DFT (r2SCAN) run on cubic Ba₂PdHfO₆ (Fm3̄m, no. 225) finished: d_NN(Pd–O) = 2.02 Å, d_NN(Hf–O) = 2.07 Å, d_NN(Ba–O) = 2.89 Å
r2SCAN+U run on Sr4Fe3MoO12 (Im-3m) finished: n(Fe 3d) per atom summed over filled states = 5.6, band center ε_3d − E_VBM of occupied Fe states = -5.93 eV, n(Mo 4d) per atom summed over filled states = 3.3, band center ε_4d − E_VBM of occupied Mo states = -5.58 eV, n(O 2p) per atom summed over filled states = 5.1, band center ε_2p − E_VBM of occupied O states = -2.91 eV
DFT (r2SCAN) run on Na2HgS2 (Pbca) finished: E_form = -0.9 eV atom⁻¹
hybrid DFT (HSE06) run on Rb2PbPu3O12 (R-3m) finished: theoretical minimum vertical gap between the valence and conduction bands = 2.79 eV
DFT (r2SCAN) run on monoclinic Ba₃Ti₄Ta₄O₂₁ (C2/c, no. 15) finished: hydrostatic pressure coefficient of the energy gap = 17.1 meV/GPa, theoretical change in band gap per unit volumetric strain = -2.59 eV, theoretical direct-gap volume deformation potential a_V = -2.59 eV, K = 152 GPa
r2SCAN+rVV10 run on orthorhombic HgSnSe (Cmme, no. 67) finished: ε_2 at 0.5 eV excluding the intraband (Drude) term = 21, ε_2 at 0.75 eV excluding the intraband (Drude) term = 13, ε_2 at 1 eV excluding the intraband (Drude) term = 11, ε_2 at 1.25 eV excluding the intraband (Drude) term = 13, ε_2 at 1.5 eV excluding the intraband (Drude) term = 17, ε_2 at 2 eV excluding the intraband (Drude) term = 32
DFT (r2SCAN) run on Pd4Cu3As2 (P-3m1) finished: average net Bader charge per Pd atom = -0.20 e, average net Bader charge per Cu atom = 0.22 e, average net Bader charge per As atom = 0.06 e
DFT (r2SCAN) run on tetragonal Pd₈In₂As (P4/mmm, no. 123) finished: average volume per atom = 16 A^3/atom
DFT (r2SCAN) run on monoclinic Y₅Mg (Cm, no. 8) finished: electronic DOS at the Fermi energy = 1.01 per eV per atom
DFT (r2SCAN) run on orthorhombic YMg₃Pt₂ (Pmc2₁, no. 26) finished: ε_2 at 0.5 eV excluding the intraband (Drude) term = 72, ε_2 at 0.75 eV excluding the intraband (Drude) term = 44, ε_2 at 1 eV excluding the intraband (Drude) term = 36, ε_2 at 1.25 eV excluding the intraband (Drude) term = 29, ε_2 at 1.5 eV excluding the intraband (Drude) term = 26, ε_2 at 2 eV excluding the intraband (Drude) term = 18
r2SCAN+rVV10 run on Tl6MnNbS8 (P-43m) finished: spontaneous magnetization = 0.054 T
r2SCAN with spin–orbit coupling run on orthorhombic Y₂CrVO₈ (F222, no. 22) finished: m_orb(Cr) for M ∥ c = -0.006 μB, orbital moment μ_L of Cr for spins parallel to the a axis = -0.013 μB
DFT (r2SCAN) run on orthorhombic BaAgIn₂ (Cmcm, no. 63) finished: plasma energy ħω_p = 3.89 eV, rms Fermi velocity ⟨v_F²⟩^(1/2) = 6.05 ×10⁵ m/s, ρ_0λ product = 20.8 ×10⁻¹⁶ Ω m², ħω_p,min = 3.45 eV, maximum plasma frequency = 4.31 eV, figure of merit ρλ along the optimal transport axis = 17.1 ×10⁻¹⁶ Ω m²
DFT (r2SCAN) run on La6CoRh (R-3) finished: average net Bader charge per La atom = 0.64 e, average net Bader charge per Co atom = -1.83 e, average net Bader charge per Rh atom = -2.01 e
DFT (r2SCAN) run on monoclinic Na₄ReN₃ (Cc, no. 9) finished: stiffness matrix element C11 = 73.5 GPa, stiffness matrix element C12 = 31.4 GPa, stiffness matrix element C13 = 32.5 GPa, stiffness matrix element C22 = 73.0 GPa, stiffness matrix element C23 = 34.6 GPa, stiffness matrix element C33 = 73.0 GPa
DFT (r2SCAN) run on hexagonal Ca₄Cu₃Zn₂P₅ (P6₃/mmc, no. 194) finished: average net Bader charge per Ca atom = 1.44 e, average net Bader charge per Cu atom = -0.08 e, average net Bader charge per Zn atom = 0.63 e, average net Bader charge per P atom = -1.36 e